Simulation summary

CaNiZn2 in Cmcm, #63 by DFT (r2SCAN) → width of hyperbolic range 0.00 eV, mean interband ε2 from 800 to 2500 nm 34